First-principles data

cubic Sn1 W3 [Pm-3n, cubic] by r²SCAN -> total magnetic moment per atom 0.00 Bohr magnetons per atom
tetragonal Al1 Bi1 Cl4 Te1 [I-4, tetragonal] by r2SCAN+rVV10 -> total magnetic moment per atom 0.00 Bohr magnetons per atom
Ba3Te2O9 [R-3c] by r2SCAN+rVV10 -> total magnetic moment per atom 0.00 Bohr magnetons per atom
orthorhombic ordered CdSe0.5S0.5 [Pna21, orthorhombic] by HSE -> total magnetic moment per atom 0.00 Bohr magnetons per atom
L12 Fe3Ge by r²SCAN -> total magnetic moment per atom 1.95 Bohr magnetons per atom [lab value: saturation moment per atom = 1.65 μB (cubic L1_2 (ε1), 0 K)]
hexagonal B3 Ir1 [P63/mmc, hexagonal] by r²SCAN -> total magnetic moment per atom 0.00 Bohr magnetons per atom
monoclinic B2 Mg1 O4 [C2/c, monoclinic] by r²SCAN -> total magnetic moment per atom 0.00 Bohr magnetons per atom
cubic Cu4 Gd1 In1 [F-43m, cubic] by r²SCAN -> total magnetic moment per atom 0.00 Bohr magnetons per atom